Simulation summary

[DFT-PBEsol] Na2CdBr2Cl2 (Cmmm): computed band gap = 3.1 eV
[r²SCAN+D4] ordered Mg0.125Cd0.875O (P3m1, #156), Au substitutional on Cd (Au_Cd) (site 2 of 3), 1 out of 21: computed widest gap near the Fermi level = 0.299 eV, computed gap between filled and empty levels = 0.299 eV